Simulation summary

When the Au$_{\mathrm{Si}}$–Al$_{\mathrm{Si}}$ center in Si (charge -1, spin 1/2, about Cs symmetry, nucleus: Si with 4 Si at 2.35 to 2.37 Å, 2.36 Å from the atom with the most spin, mean of 2 alike) is calculated with PBEsol on HSE06 geometries (remark: the isotropic part lacks core polarization), the ²⁹Si isotropic hf coupling (A$_{xx}$ + A$_{yy}$ + A$_{zz}$)/3 is -12.6 MHz and the ²⁹Si anisotropic HFCC A$_{aniso}$ (A∥ = A$_{iso}$ + 2A_aniso) is -3.38 MHz.